{"compound": "Zn5S2SeTe2", "space_group": "I-4m2, no. 119", "method": "PBE", "electron effective mass m* [m_0]": 0.10}
{"compound": "In2Ga3P5", "space_group": "R3m", "method": "PBEsol", "electron effective mass m* [m_0]": 0.11}
{"compound": "BiTaO4 (bismuth tantalate)", "space_group": "I41/a, no. 88", "method": "WC", "electron effective mass m* [m_0]": 1.15}
{"compound": "wadsleyite (magnesium orthosilicate)", "system": "+0.5% uniaxial strain along [001]", "method": "PBEsol", "electron effective mass m* [m_0]": 0.39}
{"compound": "TiSi2C3", "space_group": "I-4m2, no. 119", "method": "r2SCAN", "remark": "doubtful", "electron effective mass m* [m_0]": 0.31}
{"compound": "TiS3 (titanium trisulfide)", "space_group": "P21/m, no. 11", "system": "+1.5% biaxial strain in the (001) plane, other dimensions held", "method": "LDA", "remark": "doubtful: the gap is so narrow that the bands may be inverted", "electron effective mass m* [m_0]": 0.84}
{"compound": "YLaSiGeO7", "space_group": "P1", "system": "+3.6% biaxial strain in the (010) plane", "method": "PBE", "electron effective mass m* [m_0]": 0.49}
{"compound": "SnMgO2", "space_group": "P21/m, no. 11", "method": "PBE+D3(BJ)", "electron effective mass m* [m_0]": 0.67}